compound  space group  system  theory  remark  change in rigid work of separation per Hf atom relative to the pure crystal [eV]  σ_max of the rigid traction–separation curve (estimated at the r²SCAN peak position) [GPa]  relative change in maximum cleavage stress with respect to the pristine crystal, estimated at the separation where the r²SCAN traction peaks [%]
cubic Ir  No. 225  cleavage through a sheet of Hf on Ir sites in the (111) plane, 3.91 Hf atoms/nm² (1 per 4 primitive surface cells), charge-neutral supercell, cleaved between atomic layers 2.22 Å apart  RPBE on rescaled r2SCAN geometries  not checked against measurements  0.18  35.8  -4.2